Calculated properties

ScTaC2 (R-3m), (11-20) surface, 4.8 Å film
functional: GGA-PBEsol
electronic density of states near the Fermi level (within about 0.2 eV): 0.481 states/eV per atom

MoCr2S6 (C2/m, #12)
functional: r²SCAN
electronic density of states near the Fermi level (within about 0.2 eV): 0.471 states/eV per atom
spin polarization near EF: 17.36 %
maximum site-projected spin moment: 1.873 Bohr magnetons

MoVN2(10-10) (P-3m1, #164), 7.2 Å film
functional: r²SCAN
electronic density of states near the Fermi level (within about 0.2 eV): 0.593 states/eV per atom

CaAl2Si2 (P-3m1)
functional: GGA-PBEsol
electronic density of states near the Fermi level (within about 0.2 eV): 0.144 states/eV per atom

RuNi(110) (P4/mmm, #123), 7.2 Å film
functional: GGA-PBEsol
electronic density of states near the Fermi level (within about 0.2 eV): 1.717 states/eV per atom

orthorhombic PtSi(010), 7.2 Å film
functional: GGA-PBEsol
electronic density of states near the Fermi level (within about 0.2 eV): 0.374 states/eV per atom

Al2Pt, slab model of the (110) surface, about 8 Å thick, with In for the outermost Al
functional: GGA-PBEsol
electronic density of states near the Fermi level (within about 0.2 eV): 0.457 states/eV per atom

MoIrCuAl6 (I4mm)
functional: GGA-PBE
electronic density of states near the Fermi level (within about 0.2 eV): 0.404 states/eV per atom